First-principles data

Task: estimate the RS-DDH result for the Ag_Au defect in K₃NaAu₂Bi₂ (Pm) (12.5% Ag doping).
Answer: calculated largest spacing between adjacent energy levels near the Fermi level 1.177 eV and calculated energy separation between the highest filled and lowest empty states 1.177 eV

Q: What does HISS give for Sn substituting for Si in BaAu2SiSe4 (I222) (1 in 4)?
A: The calculated largest spacing between adjacent energy levels near the Fermi level is 1.828 eV and the calculated energy separation between the highest filled and lowest empty states is 1.828 eV.

Task: estimate the DD-r2SCANH result for Ba₃Fe₃Si₂TaO₁₄ (P321) (remark: not the ground state).
Answer: calculated largest spacing between adjacent energy levels near the Fermi level 5.022 eV, calculated energy separation between the highest filled and lowest empty states 5.022 eV and largest single-site spin moment (m_max) 4.066 μB

Task: estimate the WC result for Cu₂MoTe₄ (I4̄).
Answer: calculated largest spacing between adjacent energy levels near the Fermi level 0.283 eV and calculated energy separation between the highest filled and lowest empty states 0.283 eV

Task: estimate the HSE06 result for stannite-type Cu₂CdSiTe₄.
Answer: calculated largest spacing between adjacent energy levels near the Fermi level 1.270 eV and calculated energy separation between the highest filled and lowest empty states 1.270 eV

Task: estimate the HSE06 result for a neutral Cu interstitial in Li4Sr3Si2N6 (C2/m) (45-atom cell).
Answer: calculated largest spacing between adjacent energy levels near the Fermi level 3.048 eV and calculated energy separation between the highest filled and lowest empty states 0.000 eV

Q: What does HSE06 give for Zr substituting for In in AgCd2InSe4 (I-42m) (1 in 4) (remark: doubtful: the moment doesn't fit the electron count, so bands are partly filled on this k-mesh)?
A: The calculated largest spacing between adjacent energy levels near the Fermi level is 1.412 eV, the calculated energy separation between the highest filled and lowest empty states is 0.000 eV, the total spin magnetic moment of the cell is 0.750 μB and the largest single-site spin moment (m_max) is 0.456 μB.

Q: What does DD-PBE0 give for C substituting for Si (site 1 of 4) in SiO2 (C2) (12.5% C)?
A: The calculated largest spacing between adjacent energy levels near the Fermi level is 11.21 eV and the calculated energy separation between the highest filled and lowest empty states is 11.21 eV.
In the lab, undoped SiO2 (phase not stated) shows a band gap of 9.0 eV (300 K).

Q: What does r2SCAN+rVV10+SOC give for the Sb_Pb defect (site 2 of 2) in PbO (P6₃mc) (1 in every 16 substituted)?
A: The calculated largest spacing between adjacent energy levels near the Fermi level is 1.445 eV and the calculated energy separation between the highest filled and lowest empty states is 0.000 eV.
Experimentally, undoped PbO (phase not stated) has a band gap of 2.0 eV (indirect).

Task: estimate the r2SCAN+D3(BJ) result for K₂Ag₂TiS₄ (C222).
Answer: calculated largest spacing between adjacent energy levels near the Fermi level 1.794 eV and calculated energy separation between the highest filled and lowest empty states 1.794 eV

Q: What does optB88-vdW give for BaBiBO₄ (C2/m)?
A: The calculated largest spacing between adjacent energy levels near the Fermi level is 3.120 eV and the calculated energy separation between the highest filled and lowest empty states is 3.120 eV.

Q: What does RS-DDH give for Cd₂Zn₂SSe₃ (Amm2)?
A: The calculated largest spacing between adjacent energy levels near the Fermi level is 1.937 eV and the calculated energy separation between the highest filled and lowest empty states is 1.937 eV.

Q: What does SCAN give for Ca₂Mg₂CuP₃ (P6₃/mmc)?
A: The calculated largest spacing between adjacent energy levels near the Fermi level is 0.768 eV and the calculated energy separation between the highest filled and lowest empty states is 0.768 eV.

Q: What does HSE06 give for the As_P defect (site 2 of 3) in alpha-Zn₃P₂ (P4₂/nmc) (1 in every 16 substituted)?
A: The calculated largest spacing between adjacent energy levels near the Fermi level is 1.136 eV and the calculated energy separation between the highest filled and lowest empty states is 1.136 eV.
In experiments on undoped Zn3P2 (P42/nmc), the band gap is 1.5 eV (300 K, direct).

Task: estimate the HSEsol result for the Sn_Ge defect in Li₂VGeO₅ (P4/nmm) (1 in every 4 substituted) (remark: doubtful).
Answer: calculated largest spacing between adjacent energy levels near the Fermi level 3.165 eV

Task: estimate the mBJ result for a neutral Te-on-Bi antisite in LiGeBiTe3 (P3m1) (24-atom cell).
Answer: calculated largest spacing between adjacent energy levels near the Fermi level 0.475 eV and calculated energy separation between the highest filled and lowest empty states 0.000 eV

Task: estimate the DD-r2SCANH result for thortveitite (Sc₂Si₂O₇) (C2/m).
Answer: calculated largest spacing between adjacent energy levels near the Fermi level 8.085 eV and calculated energy separation between the highest filled and lowest empty states 8.085 eV

Q: What does optB86b-vdW give for InGa₃Al₂P₆ (C222)?
A: The calculated largest spacing between adjacent energy levels near the Fermi level is 1.584 eV and the calculated energy separation between the highest filled and lowest empty states is 1.584 eV.

Task: estimate the optB88-vdW result for B3 MgSe.
Answer: calculated largest spacing between adjacent energy levels near the Fermi level 2.634 eV and calculated energy separation between the highest filled and lowest empty states 2.634 eV
In experiments on it, the band gap is 4.0 eV (zincblende).

Task: estimate the WC result for hexagonal La₂O₂S (P3̄m1) (+3% biaxial strain in the (0001) plane).
Answer: calculated largest spacing between adjacent energy levels near the Fermi level 3.002 eV and calculated energy separation between the highest filled and lowest empty states 3.002 eV

Task: estimate the optB88-vdW result for the Si_C defect in calcite CaCO₃ (1 in every 8 substituted).
Answer: calculated largest spacing between adjacent energy levels near the Fermi level 4.457 eV and calculated energy separation between the highest filled and lowest empty states 4.457 eV

Task: estimate the MS-B86bl result for the V_S[0] defect (site 4 of 4) in Sn₄S₆SeTe (Cm) (24-atom supercell).
Answer: calculated largest spacing between adjacent energy levels near the Fermi level 0.239 eV and calculated energy separation between the highest filled and lowest empty states 0.239 eV

Q: What does DD-PBE0 give for Ba2H2O2ClI (P3m1)?
A: The calculated largest spacing between adjacent energy levels near the Fermi level is 5.866 eV and the calculated energy separation between the highest filled and lowest empty states is 5.866 eV.

Q: What does GW (G0W0@r2SCAN) give for the Ga_Tl defect in AuTlBr₄ (C2/m) (20% Ga doping)?
A: The calculated largest spacing between adjacent energy levels near the Fermi level is 2.265 eV and the calculated energy separation between the highest filled and lowest empty states is 2.265 eV.

Task: estimate the HSE06 result for the Nb_Sn defect in Ba₃MnSn₂O₉ (P3̄m1) (1 in every 4 substituted) (remark: doubtful: the run may have ended in a false, metastable or unconverged electronic or spin state).
Answer: calculated largest spacing between adjacent energy levels near the Fermi level 1.359 eV and calculated energy separation between the highest filled and lowest empty states 0.000 eV

Task: estimate the HSE06 result for the Ge_Ga defect in InGa₂Al₃N₆ (P31m) (1 in every 6 substituted).
Answer: calculated largest spacing between adjacent energy levels near the Fermi level 3.168 eV and calculated energy separation between the highest filled and lowest empty states 0.000 eV

Task: estimate the HSE06 result for the In_Pb defect in Pb₂Bi₂Se₅ (P3̄m1) (1 in every 8 substituted).
Answer: calculated largest spacing between adjacent energy levels near the Fermi level 0.595 eV, calculated energy separation between the highest filled and lowest empty states 0.121 eV, total spin magnetic moment of the cell 1 μB and largest single-site spin moment (m_max) 0.243 μB

Q: What does MN15-L give for Ag substituting for Si in akimotoite (MgSiO3) (R-3) (1 in 8)?
A: The calculated largest spacing between adjacent energy levels near the Fermi level is 4.545 eV and the calculated energy separation between the highest filled and lowest empty states is 0.000 eV.
When undoped MgSiO3 (enstatite, Pbca) is measured, the band gap is 8.8 eV (300 K, normal-incidence specular reflectance).

Q: What does HSE06 give for ScIn4Ga3N8 (Cm)?
A: The calculated largest spacing between adjacent energy levels near the Fermi level is 1.744 eV and the calculated energy separation between the highest filled and lowest empty states is 1.744 eV.

Q: What does HSE06 give for Rb2KTeH (P4/mmm)?
A: The calculated largest spacing between adjacent energy levels near the Fermi level is 3.210 eV and the calculated energy separation between the highest filled and lowest empty states is 3.210 eV.

Q: What does HSE06 give for Mg6Nb4O15F (Cm)?
A: The calculated largest spacing between adjacent energy levels near the Fermi level is 3.244 eV, the calculated energy separation between the highest filled and lowest empty states is 2.309 eV and the largest single-site spin moment (m_max) is 0.735 μB.

Q: What does r²SCAN give for the Br_I defect in a sheet of AcFI₂ (1 in every 18 substituted)?
A: The calculated largest spacing between adjacent energy levels near the Fermi level is 3.972 eV and the calculated energy separation between the highest filled and lowest empty states is 3.972 eV.